First-principles data

When Ta adlayer on the Al-terminated Al<sub>3</sub>Ta(110) surface (lateral cell area: 1.4 nm²) is calculated with RPBE//rev-vdW-DF2 (remark: not checked against measurements), the ΔE<sub>f</sub> per adsorbate at 0.7 nm^-2 vs. Ta(s), mean is 2.03 eV and the ΔE<sub>f</sub> per adsorbate at 17.2 nm^-2 vs. Ta(s), mean is 0.60 eV.

We ran RPBE//rev-vdW-DF2 on OH overlayer on RhAl(110) with both Al and Rh exposed (lateral cell area: 1.01 nm²) (remark: not checked against measurements; the surface itself rearranges) and found that its average formation energy per adsorbate at a coverage of 9.9 nm⁻², relative to gas-phase H<sub>2</sub>O and H<sub>2</sub> is -0.25 eV, its average formation energy per adsorbate at a coverage of 11.9 nm⁻², relative to gas-phase H<sub>2</sub>O and H<sub>2</sub> is -0.24 eV and its average formation energy per adsorbate at a coverage of 13.8 nm⁻², relative to gas-phase H<sub>2</sub>O and H<sub>2</sub> is -0.19 eV.